| Crystal | Case | Theory | Remark | ⁷¹Ga QCC (C_Q) [MHz] |
|---|---|---|---|---|
| amorphous InGaZnO4 generated with a cooling rate of 270 K/ps | Ga atom (bonded to 4 O at 1.81 to 1.91 Å) (the higher in coupling of 2 such), defect-free, melt-quenched sample 6 | r2SCAN with semicore states | such values missed their lab check; a learned potential made the glass | 20.0 |
| amorphous Ga2O3 (a-Ga2O3) | Ga atom (bonded to 4 O; 3.10 Å from the defect) at an O vacancy holding two H (charge +2; as one H on metal and a hydroxyl; the missing O was bonded to 3 Ga; nearest metals Ga at 1.8 Å, Ga at 1.8 Å, Ga at 2.6 Å, Ga at 3.1 Å and Ga at 3.5 Å) | LAK on r2SCAN geometries | such values missed their lab check; a learned potential made the glass | -13.3 |